Calculated properties

Task: estimate the HSE06 ΔSCF on r2SCAN+rVV10 geometries result for a C atom (in C4H9O; bonded to 3 H and C) of reacted butanal (turned into C4H9O (with H from the slab, on Si)) on (2×1)-reconstructed Si(100) surface with each dimer atom capped by one H (coverage 0.85 per nm²) (remark: other products may be lower).
Answer: C 1s core ionization energy (relative to the vacuum level of the surface with no adsorbate, calibrated using one experimental peak) 289.46 eV

Task: estimate the PBEsol ΔSCF on r2SCAN+rVV10 geometries result for a C atom (bonded to 3 H and C; one of 6 alike) of intact adsorbed Al(OiPr)3 on (101)-oriented α-cristobalite SiO2 with a single-silanol surface concentration of 4.9 × 10¹⁴ cm⁻² (coverage 0.61 per nm²) (remark: its lab check passed, but had no case like this).
Answer: C 1s core ionization energy (relative to the vacuum level of the surface with no adsorbate, calibrated using one experimental peak) 289.77 eV

Q: What does HSE06 ΔSCF on r2SCAN+rVV10 geometries give for a C atom (in C12H15HfO; bonded to 3 H and C; one of 2 alike) of the adsorbed product of the step O-Hf(MeCp)2(OMe)* + H2O → O-Hf(MeCp)2(OH)* + MeOH (earlier: Hf(MeCp)2Me(OMe) binds at O-H and loses Me as CH4) on hydroxylated monoclinic HfO2(-111) surface (2.3 terminal OH/nm², 2.3 bridging OH/nm²) (coverage 0.76 per nm²) (remark: its lab check passed, but had no case like this; the product may have lower forms)?
A: The C 1s core ionization energy (relative to the vacuum level of the surface with no adsorbate, calibrated using one experimental peak) is 290.37 eV.

Q: What does HSE06 ΔSCF on r2SCAN+rVV10 geometries give for a C atom (bonded to 2 H, C and Ga; one of 3 alike) of intact adsorbed GaEt3 on amorphous Si3N4 with 4.3 NH2 and 4.3 NH per nm² (coverage 0.86 per nm²) (remark: its lab check passed, but had no case like this; one small patch, and a learned potential made the glass; the surface is metastable, as it has a lower form)?
A: The C 1s core ionization energy (relative to the vacuum level of the surface with no adsorbate, calibrated using one experimental peak) is 287.35 eV.

Q: What does r2SCAN ΔSCF on r2SCAN+rVV10 geometries give for a C atom (in C2H5Zn; bonded to 2 H, C and Zn) of reacted ZnEt2 (split into C2H5Zn (on Ir) and C2H5 (on Ir)) on Ir(111) surface with a 1/4 ML (2×2) oxygen overlayer in fcc hollow sites (coverage 0.98 per nm²) (remark: its lab check passed, but had no case like this; other products may be lower)?
A: The C 1s BE (vs. E_F, one-point calibration to experiment) is 282.74 eV.

Task: estimate the r2SCAN ΔSCF on r2SCAN+rVV10 geometries result for a C atom (in C14H17Ru; bonded to 3 C and Ru; C-C 1.44 to 1.50 Å, C-Ru 2.18 Å) of the adsorbed product of the step Ru(EtCp)2 → C14H17Ru* + H* (Ru(EtCp)2 dissociates at a C-H bond of an ethyl's CH3) on adsorbate-free Ru(0001) (coverage 0.99 per nm²) (remark: its lab check passed, but had no case like this; the product may have lower forms).
Answer: C 1s BE (vs. E_F, one-point calibration to experiment) 285.36 eV

Task: estimate the PBEsol ΔSCF on r2SCAN+rVV10 geometries result for a C atom (in C6H15NSi; bonded to 3 H and C; one of 4 alike) of reacted SiH3(NiPr2) (split into C6H15NSi (on Co) and 2 × H (on Co)) on adsorbate-free Co(0001) (coverage 1.19 per nm²) (remark: its lab check passed, but had no case like this; other products may be lower; the hole is probably overscreened in this small cell; a charge-transfer final state, so the main line may lie higher).
Answer: C 1s BE (vs. E_F, one-point calibration to experiment) 285.22 eV

Task: estimate the HSE06 ΔSCF on r2SCAN+rVV10 geometries result for a C atom (in C6H18N3Zr; bonded to 3 H and N; one of 6 alike) of the adsorbed product of the step O-H* + Zr(NMe2)4 → O-Zr(NMe2)3* + HNMe2 on hydroxylated (-111) face of monoclinic-phase ZrO2 bearing 4.5 bridging OH groups per square nanometer (coverage 0.75 per nm²) (remark: its lab check passed, but had no case like this; the product may have lower forms).
Answer: C 1s core ionization energy (relative to the vacuum level of the surface with no adsorbate, calibrated using one experimental peak) 290.13 eV

Q: What does PBEsol ΔSCF on r2SCAN+rVV10 geometries give for a C atom (bonded to H, 2 C and Co, and to 2 Mo of the surface) of intact adsorbed CoCp2 on adsorbate-free Mo(110) (coverage 0.89 per nm²) (remark: its lab check passed, but had no case like this; partly dissociated, with a bond stretched by over 18%)?
A: The C 1s BE (vs. E_F, one-point calibration to experiment) is 284.99 eV.

Q: What does r2SCAN ΔSCF on r2SCAN+rVV10 geometries give for a C atom (in C2H5; bonded to 3 H and C) of reacted InEt3 (split into C4H10In (on O) and C2H5 (on In)) on clean surface of InGaZnO4 in the amorphous phase (coverage 0.86 per nm²) (remark: its lab check passed, but had no case like this; one small patch, and a learned potential made the glass; other products may be lower)?
A: The C 1s core ionization energy (relative to the vacuum level of the surface with no adsorbate, calibrated using one experimental peak) is 290.84 eV.

Q: What does RPBE ΔSCF on r2SCAN+rVV10 geometries give for a C atom (bonded to 2 H and 2 C; one of 2 alike) of gaseous tricarbonyl(1,3-cyclohexadiene)ruthenium (Ru(chd)(CO)3) (isolated molecule) (remark: its lab check passed, but lacked some of these elements)?
A: The C 1s XPS binding energy on the vacuum scale with single-line experimental calibration is 290.52 eV and the ΔE_B(C 1s) relative to C bound to 4 H in CH4(g) is -0.32 eV.

Q: What does HSE06 ΔSCF on r2SCAN+rVV10 geometries give for a C atom (in a molecule with no bond to the surface; bonded to 2 C and S) of intact adsorbed PhSH on amorphous Al2O3 with a surface OH density of 7.2 nm⁻² (coverage 0.90 per nm²) (remark: its lab check passed, but had no case like this; one small patch, and a learned potential made the glass; the surface is metastable, as it has a lower form)?
A: The C 1s core ionization energy (relative to the vacuum level of the surface with no adsorbate, calibrated using one experimental peak) is 291.09 eV.

Q: What does RPBE ΔSCF on r2SCAN+rVV10 geometries give for a C atom (bonded to 3 H and C; one of 2 alike) of intact adsorbed AlMe2(OiPr) on adsorbate-free Rh(111) (coverage 1.01 per nm²) (remark: its lab check passed, but had no case like this; partly dissociated, with a bond stretched by over 18%; at best metastable, as a reacted form is lower)?
A: The C 1s BE (vs. E_F, one-point calibration to experiment) is 284.33 eV.

Q: What does r2SCAN ΔSCF on r2SCAN+rVV10 geometries give for a C atom (bonded to 3 H and Al, and to Ru of the surface) of intact adsorbed AlMe2Cl on clean RuAl(110) surface (coverage 1.00 per nm²) (remark: its lab check passed, but had no case like this; at best metastable, as a reacted form is lower)?
A: The C 1s BE (vs. E_F, one-point calibration to experiment) is 283.73 eV.

Q: What does HSE06 ΔSCF on r2SCAN+rVV10 geometries give for a C atom (bonded to 2 C and S) of gaseous benzenethiol (PhSH) (isolated molecule)?
A: The C 1s XPS binding energy on the vacuum scale with single-line experimental calibration is 291.21 eV and the ΔE_B(C 1s) relative to C bound to 4 H in CH4(g) is 0.37 eV.

Task: estimate the r2SCAN ΔSCF on r2SCAN+rVV10 geometries result for a C atom (bonded to H and 2 C; one of 2 alike) of gaseous bis(hexafluoroacetylacetonato)palladium (Pd(hfac)2) (isolated molecule) (remark: its lab check passed, but lacked some of these elements).
Answer: C 1s XPS binding energy on the vacuum scale with single-line experimental calibration 291.29 eV, ΔE_B(C 1s) relative to C bound to 4 H in CH4(g) 0.45 eV, initial-state contribution to the C 1s core-level shift relative to C bonded to 4 H in gas-phase CH4 2.05 eV and final-state contribution to the C 1s core-level shift relative to C bonded to 4 H in gas-phase CH4 -1.60 eV